| Compound | System | Method | Remark | Stable charge state across the In0.5Ga0.5As band gap [e] |
|---|---|---|---|---|
| Ga dangling bond (backed by two As and one O) with added H near the interface of Al2O3 on cation-terminated In0.5Ga0.5As(001) | 0.3 Å deep in In0.5Ga0.5As, measured from interface 2, its cation-terminated (001) bottom face adjoining Al2O3 | r²SCAN | one site in one model; shallow levels aren't counted; a lower structure may be missing | 0.00 |